Calculated properties

r2SCAN gives Rh2FeW in I4/mmm a field gradient Vzz (W) of -0.45 ×10²¹ V/m², a field gradient's asymmetry (W) of 0.00, a field gradient Vzz (Fe) of 3.09 ×10²¹ V/m², a field gradient's asymmetry (Fe) of 0.00, a field gradient Vzz (Rh) of 1.53 ×10²¹ V/m² and a field gradient's asymmetry (Rh) of 0.00.

r2SCAN+rVV10 gives RbBr2Cl in R3m a field gradient Vzz (Rb) of 2.04 ×10²¹ V/m², a field gradient's asymmetry (Rb) of 0.01, a quadrupole coupling size (Rb) of 6.59 MHz, a highest NQR line (Rb) of 3.29 MHz, a field gradient Vzz (Cl) of 23.4 ×10²¹ V/m² and a field gradient's asymmetry (Cl) of 0.00.

r2SCAN+rVV10 gives Ag6Cs4S5 in P31m an electron mass (in the ab plane) of 1.1 m_e and an electron mass (along c) of 0.76 m_e.

r2SCAN+rVV10 gives MnGdFrSe3 in Cmcm a volume of 31.4 Å³/atom.